PBEsol gives the D022 NbPd3 (100) surface (5.8 Å film) a specific surface energy of 2.47 J/m^2.
WC gives the (10-10) surface of NiAs-type CrSb (space group P63/mmc) (3.4 Å film) (remark: doubtful: it includes the strain energy of another functional's geometry) a specific surface energy of 1.18 J/m^2.
PBE predicts that the (010) surface of strontium chloride (SrCl2) (space group Pnnm) (16.6 Å film) (remark: doubtful: it includes the strain energy of another functional's geometry) has a specific surface energy of 0.24 J/m^2.
PBEsol predicts that the IrCuAl2 (110) surface (space group P4/mmm) (4.2 Å film) has a specific surface energy of 1.72 J/m^2.
PBE+D3(BJ) gives the (100) surface of Ba2CaB2O6 (space group C2/m) (12.6 Å film) (remark: doubtful: it includes the strain energy of another functional's geometry) a specific surface energy of 1.17 J/m^2.
PBE+D2 gives the Heusler LiAg2Sn (110) surface (6.9 Å film) (remark: doubtful: it includes the strain energy of another functional's geometry) a specific surface energy of 1.24 J/m^2.
PBE gives the (11-20) surface of CaZrO3 (space group P3m1) (5.3 Å film) a specific surface energy of 1.07 J/m^2.
PBEsol gives the (10-10) surface of In2BiTe3 (space group P-3m1) (15.3 Å film) a specific surface energy of 0.35 J/m^2.
LDA predicts that the TiTaGe2 (010) surface (space group Amm2) (8.9 Å film) has a specific surface energy of 1.94 J/m^2.
PET-MAD-S 1.6 (machine-learned potential) predicts that the TiSnO4 (100) surface (space group I-4m2) (5.8 Å film) has a specific surface energy of 0.90 J/m^2.
PBE predicts that the pyrite-type copper disulfide (001) surface (11.6 Å film) has a specific surface energy of 0.16 J/m^2.
PET-OMat-S+D3(BJ) (machine-learned potential) predicts that the In3AlP4 (11-20) surface (space group P3m1) (6.1 Å film) has a specific surface energy of 0.81 J/m^2.
MEAM (force field) predicts that the CoCu (10-10) surface (space group P6_3/mmc) (8.6 Å film) has a specific surface energy of 1.56 J/m^2.
PBEsol predicts that the wurtzite indium(III) nitride (11-20) surface (space group P6_3mc) (3.5 Å film) has a specific surface energy of 1.24 J/m^2.
PBEsol predicts that the Y2PtZn (110) surface (space group P4/mmm) (12.6 Å film) (remark: doubtful: it includes the strain energy of another functional's geometry) has a specific surface energy of 1.18 J/m^2.
PBEsol predicts that the (100) surface of titanium orthosilicate (TiSiO4) (space group C2/m) (13.3 Å film) has a specific surface energy of 1.08 J/m^2.
vdW-DF-C09 predicts that the (110) surface of NiCuZn2 (space group Pmmm) (6.3 Å film) (remark: doubtful: it includes the strain energy of another functional's geometry) has a specific surface energy of 2.07 J/m^2.
PBEsol gives the (001) surface of wulfenite (lead(II) molybdate) (9.0 Å film) a specific surface energy of 0.31 J/m^2.
PET-OMAD-S (machine-learned potential) gives the IrSn2 (110) surface (space group Fm-3m) (9.0 Å film) a specific surface energy of 0.99 J/m^2.
PBE+SOC predicts that the NaPb (110) surface (space group P4/mmm) (11.9 Å film) (remark: doubtful: it includes the strain energy of another functional's geometry) has a specific surface energy of 0.31 J/m^2.
PBE+D3(BJ) predicts that the (100) surface of KAgTe (space group P4/nmm) (14.2 Å film) (remark: doubtful: it includes the strain energy of another functional's geometry) has a specific surface energy of 0.48 J/m^2.
revPBE gives the pyrite-type nickel disulfide (110) surface (3.9 Å film) (remark: doubtful: it includes the strain energy of another functional's geometry) a specific surface energy of 0.33 J/m^2.
r²SCAN gives the wurtzite aluminum nitride (10-10) surface (space group P6_3mc) (13.5 Å film) (remark: doubtful: it includes the strain energy of another functional's geometry) a specific surface energy of 2.38 J/m^2.
r2SCAN+D3(BJ) gives the (001) surface of Al2Cu (space group Immm) (16.6 Å film) (remark: doubtful: it includes the strain energy of another functional's geometry) a specific surface energy of 1.34 J/m^2.